Task: estimate the DD-r2SCANH result for Ca$_{2}$Si (space group Fm$\bar{3}$m).
Answer: difference between the lowest direct and fundamental band gaps (E$_{dir}$ − E$_{g}$) in DD-r2SCANH 0.02 eV

Task: estimate the DD-r2SCANH with spin-orbit coupling result for SrThV$_{2}$O$_{8}$ (space group I$\bar{4}$m2).
Answer: difference between the lowest direct and fundamental band gaps (E$_{dir}$ − E$_{g}$) in DD-r2SCANH 0.00 eV

Task: estimate the DD-r2SCANH with spin-orbit coupling result for Ag$_{2}$Mg$_{2}$TeO$_{6}$ (space group C2/m).
Answer: difference between the lowest direct and fundamental band gaps (E$_{dir}$ − E$_{g}$) in DD-r2SCANH 0.22 eV

Q: What does DD-r2SCANH with spin-orbit coupling give for BaLuHgF7 (space group I4mm)?
A: The difference between the lowest direct and fundamental band gaps (E$_{dir}$ − E$_{g}$) in DD-r2SCANH is 0.10 eV.